Simulation summary

Al(CH3)F2* fragmentation step giving AlF2* + CH3* on an W(110) slab; RPBE//rev-vdW-DF2 (remark: no saddle, as the path falls straight to the products); Ea along the proposed path (from the adsorbed reactant): 0.12 eV; highest energy on the proposed pathway, relative to the vapor-phase reactant: -0.99 eV
SiN(C(CH3)(NCH3))(CH3)* + H* formation from SiHN(C(CH3)(NCH3))(CH3)* on a (10-11)-oriented Ru surface; optB88-vdW//rev-vdW-DF2 (remark: the same calculation in rev-vdW-DF2 missed its lab check; no saddle, as the path falls straight to the products); Ea along the proposed path (from the adsorbed reactant): 0.49 eV
the reaction Al(CH3)2* → Al(CH3)* + CH3* on Al-terminated Al3Ti(110); RPBE//rev-vdW-DF2 (remark: no saddle, as the path falls straight to the products); Ea along the proposed path (from the adsorbed reactant): 0.04 eV
reaction AlH(N(CH3)2)2* → Al(N(CH3)2)2* + H* on Al-terminated Al3Ta(110); RPBE//rev-vdW-DF2 (remark: no saddle was found on the path; the top lies below the separated reactants or products); Ea along the proposed path (from the adsorbed reactant): 0.67 eV; highest energy on the proposed pathway, relative to the vapor-phase reactant: -1.04 eV
scission of surface-bound Al(CH3)3 into surface-bound Al(CH3)2 and CH3 on Mo(110) predosed with F to 7.1 atoms/nm², in-plane cell area 1.12 nm²; optB88-vdW//rev-vdW-DF2 (remark: the same calculation in rev-vdW-DF2 missed its lab check on clean surfaces' barriers; the layer rearranges into a higher form than its reference, and a lower one may exist; no saddle, as the path falls straight to the products); Ea along the proposed path (from the adsorbed reactant): 0.07 eV; highest energy on the proposed pathway, relative to the vapor-phase reactant: -1.28 eV
*SiH2Br2 → *SiHBr2 + *H on C54-TiSi2(111) (Si-terminated); optB88-vdW//rev-vdW-DF2 (remark: the same calculation in rev-vdW-DF2 missed its lab check; no saddle, as the path falls straight to the products; the top lies below the separated reactants or products); Ea along the proposed path (from the adsorbed reactant): -0.04 eV; highest energy on the proposed pathway, relative to the vapor-phase reactant: -0.59 eV
surface reaction Co(CH3NC(CH2)NCH3)(ads) → Co(ads) + CH3NC(CH2)NCH3(ads) on CoSi2(111) (Si termination); rev-vdW-DF2 (remark: this method missed its lab check; no saddle was found on the path); Ea along the proposed path (from the adsorbed reactant): 0.14 eV
SiN(C(CH3)(NCH3))(CH3)* + H* formation from SiHN(C(CH3)(NCH3))(CH3)* on a (111)-oriented Rh surface; r2SCAN+rVV10//rev-vdW-DF2 (remark: the same calculation in rev-vdW-DF2 missed its lab check; no saddle, as the path falls straight to the products; the slab's lower magnetic state isn't used); Ea along the proposed path (from the adsorbed reactant): 0.01 eV
reaction Mo(C6H6)2* → Mo(cyclo[CCHCHCHCHCH])(C6H6)* + H* on Si-terminated tetragonal MoSi2(112); rev-vdW-DF2 (remark: this method missed its lab check; the barrier may be too low, as DFT didn't follow the whole path; no saddle, as the path falls straight to the products); Ea along the proposed path (from the adsorbed reactant): 0.47 eV; highest energy on the proposed pathway, relative to the vapor-phase reactant: -0.59 eV
surface reaction Al(N(CH3)2)(C5H5)* → Al(N(CH3)2)* + C5H5* on NiAl(110) (Al/Ni termination); r2SCAN+rVV10//rev-vdW-DF2 (remark: the same calculation in rev-vdW-DF2 missed its lab check; no saddle was found on the path); Ea along the proposed path (from the adsorbed reactant): 0.93 eV
the reaction Al(CH3CH(CH2)CH3)2Cl* → Al(CH3CH(CH2)CH3)Cl* + CH3CH(CH2)CH3* on Al/Co-terminated CoAl(110); RPBE//rev-vdW-DF2 (remark: no saddle, as the path falls straight to the products; the top lies below the separated reactants or products); Ea along the proposed path (from the adsorbed reactant): -0.02 eV; highest energy on the proposed pathway, relative to the vapor-phase reactant: -0.22 eV
the reaction Ti(N(CH3)2)2(NH3)Cl2* → Ti(N(CH3)2)2(HCl)(NH2)Cl* on N/Ti-terminated TiN(100); RPBE//rev-vdW-DF2 (remark: probably too high; no saddle, and the path may rise further); Ea along the proposed path (from the adsorbed reactant): 2.96 eV
SiCl3* → SiCl2* + Cl* step on the Si-terminated RhSi(011) slab (MnP prototype, axes b < a < c); rev-vdW-DF2 (remark: this method missed its lab check; no saddle, as the path falls straight to the products; the top lies below the separated reactants or products); Ea along the proposed path (from the adsorbed reactant): -0.07 eV
O-transfer step from adsorbed O3 to the Ir(111) surface, O3* → O2* + O*; optB88-vdW//rev-vdW-DF2 (remark: the same calculation in rev-vdW-DF2 missed its lab check; it probably has a faster way to split; no saddle, as the path falls straight to the products; the top lies below the separated reactants or products); Ea along the proposed path (from the adsorbed reactant): -0.03 eV; highest energy on the proposed pathway, relative to the vapor-phase reactant: -2.76 eV
scission of SiH2F* into SiHF* and H* on the (011) face of IrSi terminated by Si (axes b < a < c); rev-vdW-DF2 (remark: this method missed its lab check; no saddle, as the path falls straight to the products); Ea along the proposed path (from the adsorbed reactant): 0.33 eV
reaction Al(CH3CH(CH2)CH3)(Cp)* → Al(CH3CH(CH2)CH3)* + (Cp)* on Al-terminated γ-TiAl(110); rev-vdW-DF2 (remark: this method missed its lab check; no saddle, as the path falls straight to the products); Ea along the proposed path (from the adsorbed reactant): 0.11 eV
O-transfer step from adsorbed CH3N(CH2)CH2O to the Cu(111) surface, CH3N(CH2)CH2O* → CH3N(CH2)CH2* + O*; rev-vdW-DF2 (remark: this method missed its lab check; no saddle was found on the path); Ea along the proposed path (from the adsorbed reactant): 0.57 eV
reaction Ru(C6H6)(chd)* → Ru(C6H6)* + chd* on Al-terminated RuAl(100), chd: 1,3-cyclohexadiene; optB88-vdW//rev-vdW-DF2 (remark: the same calculation in rev-vdW-DF2 missed its lab check; a lower path, on which other bonds change too, may exist; a much lower path may exist; no saddle, and the path may rise further); Ea along the proposed path (from the adsorbed reactant): 3.10 eV; highest energy on the proposed pathway, relative to the vapor-phase reactant: 2.35 eV